{"formula": "amorphous Ga2O3 (a-Ga2O3)", "case": "O atom (bonded to 3 Ga; 3.82 Å from the defect) at an O vacancy holding two H (charge 0; as two H on metals; the missing O was bonded to 3 Ga; nearest metals Ga at 1.8 Å, Ga at 1.9 Å, Ga at 2.0 Å, Ga at 2.8 Å and Ga at 3.2 Å)", "xc": "HSE06 on r²SCAN geometries", "remark": "such values missed their lab check; a learned potential made the glass", "¹⁷O C_Q [MHz]": 6.14}
{"formula": "CH3CHCH on Al-terminated D0₂₃-ZrAl3(110)", "xc": "rev-vdW-DF2", "remark": "this method missed its lab check", "formation energy relative to CH4(g) and H2(g) [eV]": 2.27}
{"formula": "dimerized (100) surface of Si0.5Ge0.5 with (2×1) periodicity and one hydrogen atom adsorbed on each dimer atom", "case": "Ti atom (in Cl3Ti; bonded to 3 Cl, and to Si of the surface) of the adsorbed product of the step Si-H* + TiCl4 → Si-TiCl3* + HCl, coverage 0.82 × 10¹⁴ cm⁻²", "xc": "PBEsol ΔSCF on r²SCAN+rVV10 geometries", "remark": "not checked against measurements; one random arrangement of the alloy; the product may have lower forms; less sure, as electrons probably drifted into a level that the hole pulls down; less sure for a transition metal in a compound", "Ti 2p3/2 XPS peak shift in binding energy, referenced to Ti with 4 bonded Cl neighbours in TiCl4 vapour [eV]": -3.97}
{"formula": "gaseous Ni(NH2)", "case": "name: amidonickel", "xc": "binary-encounter-Bethe (BEB) theory on G0W0 levels//ωB97X-D3(BJ)", "remark": "not checked against measurements", "electron collisional ionisation rate coefficient in a Maxwellian plasma with kT_e = 2 eV [m³/s]": 5.4e-16, "electron collisional ionisation rate coefficient in a Maxwellian plasma with kT_e = 3 eV [m³/s]": 3.1e-15, "electron collisional ionisation rate coefficient in a Maxwellian plasma with kT_e = 5 eV [m³/s]": 1.5e-14, "electron collisional ionisation rate coefficient in a Maxwellian plasma with kT_e = 10 eV [m³/s]": 6e-14}
{"formula": "intact Si–N bond close to the Si3N4/polar-face Al0.25Ga0.75N interface", "case": "1.1 Å into the amorphous Si3N4 from interface 2, the N face, (000-1), of Al0.25Ga0.75N against Si3N4, total charge 0, reaction: Si-N + H2O → Si-OH + H-N", "xc": "RPBE", "remark": "one path at one site in one model; the bonds that change differ from those named; an end point may not be fully relaxed; may include a change elsewhere in the stack; the path dips below its end; not checked against measurements", "reaction energy [eV]": 0.44}
{"formula": "self-standing TiO2(210) film of 4 cationic layers derived from the bulk brookite structure", "case": "indices for (a, b, c) = (9.2, 5.4, 5.1) Å, 4 HF(ads) per 73 Å² on each side", "xc": "PBEsol on r²SCAN+rVV10 geometries", "remark": "not checked against measurements; sensitive to the arrangement of H", "magnitude of the vacuum potential step across the slab [eV]": 0.00}
{"formula": "metathesis reaction WO(C2H5)F3 + Zn(C2H5)2 → WO(C2H5)2F2 + Zn(C2H5)F in the gas phase", "xc": "ωB97M-V//ωB97X-D3(BJ)", "remark": "not checked against measurements", "enthalpy change from reactants to products at 298 K [kJ mol⁻¹]": 22.3, "reaction Gibbs energy Δ_rG at 100 °C and 1 bar [kJ mol⁻¹]": 28.4, "reaction Gibbs energy Δ_rG at 200 °C and 1 bar [kJ mol⁻¹]": 29.8, "reaction Gibbs energy Δ_rG at 300 °C and 1 bar [kJ mol⁻¹]": 31.1, "reaction Gibbs energy Δ_rG at 400 °C and 1 bar [kJ mol⁻¹]": 32.4}
{"formula": "a-InGaZnO4 (cooling rate 3 K/ps)", "case": "nearest metal to an H on metal at an O vacancy holding one H (charge -1; with two electrons trapped on metals)", "xc": "LAK on r²SCAN geometries", "remark": "such values missed their lab check; a learned potential made the glass; some sites may ionize in a larger cell; some sites include a lasting rearrangement of the glass; most sites are probably less stable than at charge +1", "zinc-67 quadrupolar coupling magnitude C_Q averaged across 14 sites where the atom is zinc [MHz]": 22.3, "⁶⁷Zn NMR quadrupolar coupling magnitude abs(C_Q), lowest of 14 Zn sites [MHz]": 14.6, "highest absolute value of C_Q(⁶⁷Zn) across 14 Zn-occupied sites [MHz]": 38.3, "1σ spread in the magnitude of C_Q(⁶⁷Zn) across 14 Zn sites [MHz]": 7.7, "average of abs(C_Q) for zinc-67 over the 11 sites where it is bound to 3 O and 1 H [MHz]": 22.0, "average of abs(C_Q) for zinc-67 over the 3 sites where it is bound to 4 O and 1 H [MHz]": 23.3}